DFT results

* amorphous form of InGaZnO4, Zn atom (with a share of the trapped electrons; neighbours O at 1.92, 2.08 and 2.19 Å; nearest metal Ga at 2.41 Å; 2.47 Å from the defect) at interstitial H (charge -1; as a hydroxyl; nearest metals Zn at 2.5 Å, Zn at 2.6 Å, In at 2.6 Å, In at 2.8 Å and Ga at 2.9 Å): r2SCAN (remark: not checked against measurements; a learned potential made the glass; metals trap two of the electrons, and in HSE06 such forms are almost never as stable as charge +1; includes a lasting rearrangement of the glass; without the cell's charged background, about 0.2 eV higher per unit of positive charge; with the core hole its sign may differ) initial-state Zn 1s binding-energy shift (relative to its element's mean in the defect-free film) 0.63 eV, initial-state Zn 1s binding-energy shift (relative to the same atom without the defect) 0.17 eV
* amorphous SiO2 with 4.1 OH per nm², reaction [C2H3O2]* + CoCp2 → C5H5* + [C2H3O2]Co(C5H5) (CoCp2 = bis(cyclopentadienyl)cobalt) at a full inhibitor layer of acetic acid (bound by AcOH + OH* → C2H3O2* + H2O; 3.4 per nm²), less one molecule per cell,, 1.45 nm² cell: HSE06-D3(BJ)//r²SCAN+rVV10 (remark: not checked against measurements; a higher saddle may lie on the way; from a constrained structure, not a true saddle; one patch of a glass that a learned potential made; the slab has a lower form) transition-state energy (relative to the separated reactants) 1.70 eV, activation barrier (from the adsorbed state) 2.38 eV